First-principles data

| crystal | symmetry | system | theory | remark | result | observed |
|---|---|---|---|---|---|---|
| CuTlAl | Fmmm | - | GGA-PBEsol | doubtful | lattice parameter c 10.14 Å | - |
| Zr10AlPb6Sn | P-31m | +0.75% uniaxial strain along [11-20] | r²SCAN | - | lattice parameter c 5.971 Å; mass density 9.326 g/cm³; mean NN distance 2.929 Å; shortest Pb nearest-neighbour distance 3.029 Å; maximum first-shell Pb–neighbour separation r_max 3.779 Å; avg. transverse strain εT -0.179 % | - |
| In3AlO6 | R3 | +1% biaxial strain in the (10-10) plane | LDA | - | lattice parameter c 14.07 Å; mass density 6.810 g/cm³; mean NN distance 1.985 Å; shortest O nearest-neighbour distance 1.903 Å; maximum first-shell O–neighbour separation r_max 2.278 Å; (10-10) out-of-plane strain -0.836 % | - |
| 4H-CSi | P6₃mc | -1.5% equibiaxial strain in (10-10) | GGA-PBEsol | - | lattice parameter c 9.943 Å; mass density 3.284 g/cm³; mean NN distance 1.871 Å; shortest Si nearest-neighbour distance 1.870 Å; maximum first-shell Si–neighbour separation r_max 1.884 Å; (10-10) out-of-plane strain 0.560 % | unstrained CSi (4H, P63mc): a = 3.081, c = 10.085 Å, density = 3.21 g/cm³ |
| CoFeNi | I4mm | -2% equibiaxial strain in (100) | GGA-PBE | - | lattice parameter c 10.61 Å; mass density 8.766 g/cm³; mean NN distance 2.440 Å; shortest Fe nearest-neighbour distance 2.440 Å; maximum first-shell Fe–neighbour separation r_max 2.538 Å; (100) out-of-plane strain 1.919 % | - |
| MoTe₈W₃ | P-6m2 | uniaxially strained by -1.2% along [11-20] | rev-vdW-DF2 | - | lattice parameter c 28.27 Å; mass density 9.145 g/cm³; mean NN distance 2.730 Å; shortest W nearest-neighbour distance 2.731 Å; maximum first-shell W–neighbour separation r_max 2.740 Å; avg. transverse strain εT 0.216 % | - |
| CoFe₆Ni₂Pd | P4mm | uniaxially strained by +3% along [100] | GGA-PBEsol | - | lattice parameter c 15.84 Å; mass density 8.908 g/cm³; mean NN distance 2.457 Å; shortest Co nearest-neighbour distance 2.406 Å; maximum first-shell Co–neighbour separation r_max 2.719 Å; avg. transverse strain εT -1.054 % | - |
| O₆Sr₂TiZr | P4mm | - | GGA-PBEsol | doubtful | lattice parameter c 8.140 Å; d_min(Ti–any atom) 1.818 Å | - |